compound & space group & method & E_f [eV/atom] \\
\hline
CdGa2S4 & I-4 & HSE06+D3 & -0.8 \\
Sr2Ta2O7 & #63 & HSE06 & -3.2 \\